{"formula": "PdF2", "sg": "Pa-3", "case": "(001) surface, 7.9 Å film", "xc": "PBEsol", "remark": "doubtful: the cells may differ in a second way, such as a distortion that only some of them made, so their differences needn't come from the stated change", "mean nearest-neighbour distance [Å]": 1.998, "height difference between the highest and lowest nuclei in the film [Å]": 7.253, "shortest interatomic contact [Å]": 1.991}
{"formula": "SrCd", "case": "(110) film, about 11 Å thick, with Ba for the outermost Sr", "xc": "PBEsol", "mean nearest-neighbour distance [Å]": 3.391, "geometric thickness (center to center of the outermost atoms) [Å]": 8.988, "distance from a substituted site to the nearest host atom in the film [Å]": 3.490}